Simulation summary

Calculations on orthorhombic ScNbCo2Sb2 in Pmn21 with rVV10 (remark: doubtful: it includes the strain energy of another functional's geometry) yield a formation energy of -0.5 eV/atom.
Calculations on monoclinic Ta2PtPd4 in C2/m with MACE-MPA-0 (machine-learned potential) yield a formation energy of -0.5 eV/atom.
With HSE06, we obtain for monoclinic ordered Zr0.5Ti0.5Si0.5Ge0.5 in Pm (remark: doubtful: it includes the strain energy of another functional's geometry) a formation energy of -0.8 eV/atom.
With r²SCAN, we obtain for hexagonal ordered W0.25Mo0.75Ru in P-6m2 a formation energy of 0.1 eV/atom.
Calculations on monoclinic Ga4AlBN4Bi2 in Cm with MACE-MPA-0 (machine-learned potential) (remark: doubtful: it relaxed to a cell whose proportions differ from the given one's by over 8%) yield a formation energy of 0.0 eV/atom.
Calculations on tetragonal ScZrZn2 in P4/mmm with PET-OMAD-S (machine-learned potential) yield a formation energy of -0.3 eV/atom.
Calculations on orthorhombic YTiCu5Pd in Pmm2 with HSE06 yield a formation energy of -0.2 eV/atom.
With MACE-MPA-0 (machine-learned potential), we obtain for trigonal Ru4IrCo9 in P3m1 a formation energy of 0.1 eV/atom.
Calculations on monoclinic Pt2AuAg8 in C2/m with PBEsol yield a formation energy of 0.0 eV/atom.
With r²SCAN, we obtain for stannite CZGeSe a formation energy of -0.4 eV/atom.
With revTPSS, we obtain for monoclinic HfNbSe3Te in Pm (remark: doubtful: it includes the strain energy of another functional's geometry) a formation energy of -1.0 eV/atom.
Calculations on tetragonal Rh2Pd in I4/mmm with SOGGA (remark: doubtful: it includes the strain energy of another functional's geometry) yield a formation energy of 0.1 eV/atom.
Calculations on monoclinic ordered Hf1.5Ti0.5N2Se in Cm with PET-OMat-S (machine-learned potential) yield a formation energy of -1.6 eV/atom.
Calculations on orthorhombic La2Ni4AsPN2 in Amm2 with BEEF-vdW (remark: doubtful: it includes the strain energy of another functional's geometry) yield a formation energy of -0.8 eV/atom.
Calculations on BaNiCu2 in R3m with LDA (remark: doubtful: it includes the strain energy of another functional's geometry) yield a formation energy of 0.0 eV/atom.
Calculations on trigonal CsLiTeBr6 in P312 with SevenNet-l3i5+D3(BJ) (machine-learned potential) yield a formation energy of -1.2 eV/atom.
With HSE06, we obtain for cubic K2MnH6 in Fm-3m a formation energy of -0.1 eV/atom.
With BEEF-vdW, we obtain for monoclinic MgCd3Hg3S7 in Cm (remark: doubtful: it includes the strain energy of another functional's geometry) a formation energy of -0.5 eV/atom.
Calculations on orthorhombic ZrTi2N4 in Cmcm with optB88-vdW (remark: doubtful: it includes the strain energy of another functional's geometry) yield a formation energy of -1.8 eV/atom.
Calculations on Rb2PbSn2Se4 in C2/m with HSE06 yield a formation energy of -0.8 eV/atom.
Calculations on BaThSb2 in R-3m with PBEsol yield a formation energy of -1.0 eV/atom.
Calculations on hexagonal ZrMo6P4 in P-6m2 with AM05 (remark: doubtful: it includes the strain energy of another functional's geometry) yield a formation energy of -0.7 eV/atom.
With r²SCAN, we obtain for tetragonal SrAgTeF in P4/nmm a formation energy of -2.2 eV/atom.
Calculations on tetragonal MgAl2GeN4 in I-42m with PBEsol+D3(BJ) (remark: doubtful: it includes the strain energy of another functional's geometry) yield a formation energy of -1.1 eV/atom.